| compound | symmetry | case | theory | remark | result |
|---|---|---|---|---|---|
| hydrogen interstitial (H_i) in amorphous Ga-Zn oxide with Ga:Zn = 5:1 | - | charge +1, hydroxyl O bonded to Ga at 1.92 and 1.95 Å, next O at 1.68 Å from H | DFT-r2SCAN | a learned potential made the glass; this method's wavenumbers just missed their lab check | harmonic ν(O-H) 3168 cm⁻¹; O-H bond length 0.993 angstrom; QTAIM charge of H 0.63 e |
| second transition state in the aqueous cleavage of the Si-N bond of Si(NH2)2F-NHSiH3 (a cluster model of silicon nitride) by OH⁻ with N(CH3)4⁺ | - | 3 further explicit waters, etchant at 1 mol/L, its parts already together, associative path; at this point: H transfer | B3LYP-D4/C-PCM | - | internuclear distance of the scissile Si–N bond to the leaving group 1.972 angstrom; imaginary frequency (absolute value) 1018 cm⁻¹ |
| the gas-phase dissociative electron attachment e⁻ + InHI → InI⁻ + H | - | - | PBE0-D3(BJ)//ωB97X-D3(BJ) | not checked against measurements | thermochemical threshold at 0 K 0.14 eV |
| third transition state in the aqueous cleavage of the Si-Si bond of Si(OH)-Si at a corner of a ten-atom cage cut from silicon and capped with H, as on a (111) face (a cluster model of silicon) by HF2⁻ | - | 3 further explicit waters, etchant at 1 mol/L, associative path; at this point: 2 H transfers | ωB97M-V/SMD//B3LYP-D4 | - | net atomic charge of the silicon centre from intrinsic atomic orbitals 1.12 e; IAO partial charge of the leaving silicon atom -0.06 e |
| amorphous SiOₓ with x = 1.5 | - | - | r2SCAN on r2SCAN+rVV10 cells | the glass is a bond-switching model | static dielectric constant 4.45; electronic dielectric constant 2.58 |
| cleavage of cyclo[C(CH2CH3)(SiCl2)CHCHCHCH]* into (EtCp)* and SiCl2* on the Si-terminated (011) facet of IrSi (cell edges b < a < c) | - | - | optB88-vdW//rev-vdW-DF2 | not checked against measurements | reaction energy for separately adsorbed reactants and products 0.10 eV |
| amorphous oxide with a metal composition of In:Ga:Zn = 2:1:2 | - | O atom (bonded to 2 In, 1 Ga and 1 Zn; to 1 In, 1 Ga and 1 Zn without the defect; 3.12 Å from the defect) at an O vacancy holding one H (charge -1; as H on metal; the missing O was bonded to 2 Ga and 1 Zn; nearest metals Zn at 1.7 Å, Ga at 1.8 Å, Ga at 2.6 Å, Zn at 2.9 Å and In at 3.2 Å) | LAK on r2SCAN geometries | such values missed their lab check; a learned potential made the glass; it may ionize in a larger cell; metals trap two of the electrons, and in HSE06 such forms are almost never as stable as charge +1; includes a lasting rearrangement of the glass | NQCC C_Q for ¹⁷O -2.56 MHz |
| gaseous CoH⁻ | - | quartet, anion of: cobalt monohydride | PBE0-D3(BJ)//ωB97X-D3(BJ) | the doublet is spin-contaminated, so the true gap may differ much; a ground state's spin is unsure | ΔE_elec (doublet − quartet) 0.30 eV |
| methylated amorphous SiO2 (a model of SiOCH), with 2.8 Si-CH3 and 1.4 OH per nm² | - | reaction [C2H3O2]* + RuCp2 → C5H5* + [C2H3O2]Ru(C5H5) (RuCp2 = bis(cyclopentadienyl)ruthenium) at a full inhibitor layer of acetic acid (bound by AcOH + OH* → C2H3O2* + H2O; 0.7 per nm²), 1.45 nm² cell | HSE06-D3(BJ)//r2SCAN+rVV10 | not checked against measurements; one patch of a glass that a learned potential made; the slab may have a lower form | net reaction energy with reactants and products at infinite separation 2.79 eV |
| conversion of the ring species cyclo[C(CH2CH3)(O)CHCCHCH]* to cyclo[C(CH2CH3)(O)CCCHCH]* with release of H* onto Rh(211) | - | - | optB88-vdW//rev-vdW-DF2 | not checked against measurements | reaction energy for separately adsorbed reactants and products -0.14 eV |
| uncovered Ru(0001) surface | - | reaction OMe* → H2C=O* + H* (ligand's decomposition on a metal; following MeOH → OMe* + H), 1.01 nm² surface cell | RPBE//r2SCAN+rVV10 | - | forward reaction barrier, Ea,fwd 0.82 eV; Ea,rev 0.66 eV |
| amorphous In-Ga-Zn oxide (In:Ga:Zn = 5:1:6) | - | O atom (bonded to 2 In and 1 Zn; 2.68 Å from the defect) at interstitial H (charge -1; as a hydroxyl; nearest metals In at 2.6 Å, Zn at 2.6 Å, In at 2.7 Å, Zn at 2.7 Å and In at 2.8 Å) | DFT-r2SCAN | not checked against measurements; a learned potential made the glass; the structure isn't a minimum in HSE06; it may ionize in a larger cell; metals trap two of the electrons, and in HSE06 such forms are almost never as stable as charge +1; without the cell's charged background, about 0.2 eV higher per unit of positive charge; with the core hole its sign may differ | initial-state oxygen 1s core-electron binding energy minus its mean value in the film without defects -0.16 eV; defect-induced initial-state shift in the O 1s binding energy of the same atom 0.04 eV |
| CH3O(a) → HCHO(a) + H(a) on the Co(0001) facet | - | - | rev-vdW-DF2 | not checked against measurements | reaction energy for separately adsorbed reactants and products 0.34 eV |
| cubic copper | Fm-3m | solute Ag on the (100) surface, one terrace-adsorbed Ag atom per 7.6 Å of ledge, on an unreconstructed vicinal (9 -1 1) face with ledges along [011] and terraces 11.4 Å across | DFT-PBEsol | - | height relative to the unrelaxed terrace 1.80 angstrom; shortest Ag-Cu interatomic distance 2.56 angstrom |
| Cl substituting for W at the coincidence interface of tetragonal WSi2(110) with Si-terminated 3C-SiC(111) | - | solute coverage 1 atom per 0.71 nm², 4:9 coincidence cell, 0.2° rotation, SiC strained -1.7% and -2.5% | RPBE | the same calculation in r2SCAN missed its lab check; an idealized interface, with no sites tried inside the SiC | Rice-Wang embrittlement energy per solute atom, signed negative for embrittlers and positive for cohesion enhancers, solute ending up on the WSi2 fracture surface -3.05 eV |
| a shorted capacitor of tetragonal (P4mm) PbTiO3 (001) between RuO2-ended SrRuO3(001) electrodes | - | 17 cation planes thick, ending in PbO, cubic perovskite SrRuO3 strained to fit the film, abrupt single-domain model, with Ba in place of all the outermost cations at its top interface, polarized toward the top interface | HSE06 band edges on the r2SCAN+rVV10 line-up | this method missed its lab check; carriers spilled into the film in r2SCAN+rVV10, so barriers and fields reflect a pinned band edge, not the interface | conduction-band offset from the electrode Fermi level (P away from the interface) 1.63 eV; electron barrier height for polarization directed toward the interface 0.21 eV; hole barrier height for polarization directed away from the interface 1.20 eV; p-type Schottky barrier with polarisation pointing towards the interface 2.62 eV |
| HF adsorbed on the hydroxylated monoclinic HfO2 (001) surface (7.6 bridging OH/nm²) | - | coverage 0.95 per nm², reacted: split into F (on Hf) and H (on O), 1 F-H bond opened | ωB97M-V//r2SCAN+rVV10 | not checked against measurements; other products may be lower | reactive adsorption energy relative to the gas-phase molecule (negative = exothermic) -1.65 eV |
| CH3* + OH* formation from CH3OH* on the (10-11) plane of ε-TaN with a terminating N layer | - | - | rev-vdW-DF2 | this method missed its lab check | Ea from the adsorbed reactant 1.02 eV; saddle-point energy with respect to the gaseous reactant -0.47 eV |
| dissociation of adsorbed PF3 into PF2* and F* on Si-terminated NiSi2(111) | - | - | harmonic transition-state theory on r2SCAN+rVV10//rev-vdW-DF2 | the same calculation in rev-vdW-DF2 missed its lab check on barriers | log10 of the forward rate constant in s⁻¹ at 200 °C 3.9; log10 of the forward rate constant in s⁻¹ at 300 °C 5.4; log10 of the forward rate constant in s⁻¹ at 400 °C 6.5; base-10 logarithm of the per-site reverse rate constant in s⁻¹ at 300 °C and unit coverages -4.0; log10 of the reactive sticking probability at 300 °C -7.5 |
| the reaction Si2H6* + Cl* → SiH3SiH2* + HCl* on Si-terminated C54-TiSi2(111) | - | - | RPBE//rev-vdW-DF2 | only an estimate, as no saddle converged | ETS − EIS, with the reactants adsorbed separately as the initial state 1.15 eV |
| dissociative ionization of gas-phase Mg(CF3)Cl by electron impact to give Mg(CF3)⁺ + Cl + 2e⁻ | - | - | r2SCAN-D4//ωB97X-D3(BJ) | not checked against measurements | thermochemical threshold at 0 K 12.23 eV |
| dissociation of RuBr2(CO)3 into RuBr(CO)3 and Br in the gas phase | - | - | PBE0-D3(BJ)//ωB97X-D3(BJ) | not checked against measurements | bond dissociation energy at 0 K 2.52 eV |
| gaseous Ga(C12H22N3)H2 (C12H22N3 has SMILES CN(C)Cc1ccc(CNC(C)(C)C)[n-]1) | - | from the crystal with space group C2/c, 4 formula units per primitive cell, hypothetical packing copied from the Al analogue | rev-vdW-DF2 | - | magnitude of the molecular dipole 1.95 D; ⟨Ga–N⟩ 2.248 angstrom |
| reaction H2* → 2 H* on CoSi2(110) | - | - | non-spin-polarized r2SCAN+rVV10//rev-vdW-DF2 in VASP | the same calculation in rev-vdW-DF2 missed its lab check; these minima needn't be the lowest | forward reaction barrier relative to the local minimum directly before the TS 0.190 eV; reverse activation barrier from the local minimum immediately after the transition state 0.431 eV |
| an isolated pair of neutral Xe and W atoms | - | lowest electronic state found, head-on collision, by centre-of-mass energy | scalar-relativistic Hartree-Fock | not checked against measurements; lacks spin-orbit coupling, which matters here | internuclear separation at closest approach for E = 1 eV 2.705 angstrom; internuclear separation at closest approach for E = 3 eV 2.323 angstrom; internuclear separation at closest approach for E = 10 eV 1.963 angstrom; internuclear separation at closest approach for E = 30 eV 1.641 angstrom; internuclear separation at closest approach for E = 100 eV 1.308 angstrom |
| gas-phase dissociative electron attachment e⁻ + As(vinyl)3 → As(vinyl)2⁻ + C2H3 | - | - | CCSD(T)//ωB97X-D3(BJ) | not checked against measurements | thermochemical threshold at 0 K 1.57 eV |
| amorphous Al2O3 with 7.2 OH/nm² | - | butyltrihydroxysilane adsorbed, in-plane cell area 1.11 nm², pressure of the gas 10 Pa | transition-state theory on rev-vdW-DF2//r2SCAN+rVV10 | not checked against measurements; one patch of a glass that a learned potential made; the slab has a lower form | log10(equilibrium coverage) of the molecularly adsorbed species at 250 °C, as a fraction of sites and with reactions neglected -0.2 |
| oxygen vacancy with incorporated fluorine near the interface between amorphous Al2O3 and the amorphous In3GaZn2O8 beneath it | - | at a depth of 1.3 Å in amorphous In3GaZn2O8 from interface 1 | DFT-HSE06 | one site in one model; a nearby site is lower; a lower state of another sort isn't counted; a lower structure may be missing; not checked against measurements | passivation reaction energy referenced to F2 molecules, with the Fermi level at mid-gap of amorphous In3GaZn2O8 (negative = exothermic) -3.09 eV; ΔE of the reaction defect + HF → passivated defect + 1/2 H2 at EF = midgap of amorphous In3GaZn2O8 (ΔE < 0 exothermic) -0.18 eV |
| Pca21 Al:HfO2 (12.5% Al on the cation sublattice, 3.12% compensating V_O on the O sublattice, dopants filling adjacent (001) cation planes in sequence) | - | cell and ions relaxed to zero stress, Hf28Al4O62 cell, single-domain state, 1 along the long axis, 3 along P measured from the fluorite phase | r2SCAN+rVV10 | not checked against measurements | piezoelectric tensor component e33 -1.11 C/m²; piezoelectric tensor component e31 -1.81 C/m²; piezoelectric tensor component e32 -1.20 C/m²; piezoelectric tensor component e15 -0.32 C/m²; piezoelectric tensor component e24 0.83 C/m² |
| SiMe3Cl adsorbed on bare amorphous InGaZnO4 | - | coverage 0.86 per nm², reacted: split into SiC3H9 (on O) and Cl (on Zn), 1 Si-Cl bond opened | HSE06-D3//r2SCAN+rVV10 | not checked against measurements; one small patch, and a learned potential made the glass; other products may be lower | reactive adsorption energy relative to the gas-phase molecule (negative = exothermic) -2.87 eV |
| hydroxylated ZrO2(-111) in the monoclinic phase, with 4.5 bridging OH/nm² | - | reaction O-H* + MoO2Cl2 → O-MoO2Cl* + HCl at a full inhibitor layer of butanal (bound by butanal + H* → C4H9O*; 3.0 per nm²), less one molecule per cell,, in-plane cell area 1.33 nm², pressure of the gas 10 Pa | transition-state theory on r2SCAN+rVV10 | not checked against measurements; from a constrained structure, not a true saddle; other bonds change too; the products lie above the transition state; with estimated vibrations | base-10 logarithm of the per-site net rate in s⁻¹ at 250 °C, assuming no competing reactions 3.8; base-10 logarithm of the per-site net rate in s⁻¹ at 400 °C, assuming no competing reactions 4.2; base-10 logarithm of the per-site net rate in s⁻¹ at 550 °C, assuming no competing reactions 4.1 |
| gas-phase dissociative electron attachment e⁻ + SeEtF → SeF + C2H5⁻ | - | - | ωB97M-V//ωB97X-D3(BJ) | not checked against measurements | thermochemical threshold at 0 K 2.91 eV |